Simulation summary

According to PBE0, BiAlF6 in P4122 has a theoretical bandgap of 7.13 eV. At the DD-r²SCANH with spin-orbit coupling level, CsLiSO4 in P63, #173 shows a theoretical bandgap of 9.96 eV.